r2SCAN gives an In atom (bonded to 6 O at 2.08 to 2.56 Å) in amorphous InGaZnO4 with a low mass density of 5.53 g cm⁻³ (undefected host, quenched structure no. 5) (remark: such values missed their lab check, which had only other elements; a learned potential made the glass) an indium-115 quadrupolar coupling C_Q of -289 MHz and a quadrupolar asymmetry parameter ηQ of 0.75.